With DFT (r2SCAN), we obtain for elpasolite GaNaRb2F6 a rms displacement along one axis at 298 K (Rb) of 0.113 Å, a rms displacement along one axis at 298 K (Na) of 0.104 Å, a rms displacement along one axis at 298 K (Ga) of 0.083 Å and a rms displacement along one axis at 298 K (F) of 0.118 Å. With DFT (r2SCAN), we obtain for Cr2ZrS4 (C2/m) a rms displacement along one axis at 298 K (Cr) of 0.078 Å, a rms displacement along one axis at 298 K (Zr) of 0.076 Å and a rms displacement along one axis at 298 K (S) of 0.082 Å. Calculations on orthorhombic praseodymium scandium oxide (Pnma, #62) with DFT (r2SCAN) yield a rms displacement along one axis at 298 K (Pr) of 0.070 Å, a rms displacement along one axis at 298 K (Sc) of 0.061 Å and a rms displacement along one axis at 298 K (O) of 0.080 Å. Calculations on AgCd2AlTe4 (I-42m) with r²SCAN+rVV10 yield a rms displacement along one axis at 298 K (Ag) of 0.177 Å, a rms displacement along one axis at 298 K (Cd) of 0.152 Å, a rms displacement along one axis at 298 K (Al) of 0.122 Å and a rms displacement along one axis at 298 K (Te) of 0.129 Å. With DFT (r2SCAN), we obtain for BaGe (Cmcm) a rms displacement along one axis at 298 K (Ba) of 0.110 Å and a rms displacement along one axis at 298 K (Ge) of 0.109 Å. With DFT (r2SCAN), we obtain for rock-salt silver monobromide a rms displacement along one axis at 298 K (Ag) of 0.177 Å and a rms displacement along one axis at 298 K (Br) of 0.163 Å. With r²SCAN+U, we obtain for triclinic VMnO3 (P-1, #2) a rms displacement along one axis at 298 K (Mn) of 0.078 Å, a rms displacement along one axis at 298 K (V) of 0.064 Å and a rms displacement along one axis at 298 K (O) of 0.077 Å. With DFT (r2SCAN), we obtain for YbAg (Pm-3m) a rms displacement along one axis at 298 K (Yb) of 0.107 Å and a rms displacement along one axis at 298 K (Ag) of 0.134 Å.